{"formula": "Nb_2 cluster on clean Si-Co-Si-trilayer-terminated CoSi₂(111)", "case": "lowest-energy flat-lying configuration", "xc": "r²SCAN+rVV10", "d_min(Nb-Nb) in the cluster [angstrom]": 2.49, "shortest distance to a surface Co atom [angstrom]": 2.27, "Bader net charge on the supported cluster (positive = electron-deficient) [e]": 1.43, "ms of the cluster (Hirshfeld, net) [μ_B]": 0.9, "adhesion energy of the cluster to the support, without cluster relaxation energy (positive = attractive) [eV]": 10.06}
{"formula": "Nb_2 cluster on monolayer MoSe₂", "case": "lowest-energy flat-lying configuration", "xc": "r²SCAN+rVV10", "d_min(Nb-Nb) in the cluster [angstrom]": 2.31, "shortest distance to a surface Se atom [angstrom]": 2.44, "Bader net charge on the supported cluster (positive = electron-deficient) [e]": 1.33, "ms of the cluster (Hirshfeld, net) [μ_B]": 1.2, "adhesion energy of the cluster to the support, without cluster relaxation energy (positive = attractive) [eV]": 2.70}
{"formula": "3-atom niobium cluster on an unsupported MoS₂ monolayer with one out of 16 upper-layer S atoms missing", "case": "energetically preferred 3D or upright adsorption geometry", "xc": "r²SCAN+rVV10", "d_min(Nb-Nb) in the cluster [angstrom]": 2.15, "shortest distance to a surface S atom [angstrom]": 2.44, "Bader net charge on the supported cluster (positive = electron-deficient) [e]": 1.42, "ms of the cluster (Hirshfeld, net) [μ_B]": 0.9, "adhesion energy of the cluster to the support, without cluster relaxation energy (positive = attractive) [eV]": 7.12}
{"formula": "supported Nb cluster (5 atoms) on clean TiO₂(110) in the rutile structure", "case": "lowest-energy flat-lying configuration", "xc": "r²SCAN+rVV10", "remark": "depends on the slab's thickness", "d_min(Nb-Nb) in the cluster [angstrom]": 2.54, "shortest distance to a surface O atom [angstrom]": 2.04, "Bader net charge on the supported cluster (positive = electron-deficient) [e]": 3.96, "ms of the cluster (Hirshfeld, net) [μ_B]": 3.0, "adhesion energy of the cluster to the support, without cluster relaxation energy (positive = attractive) [eV]": 16.01}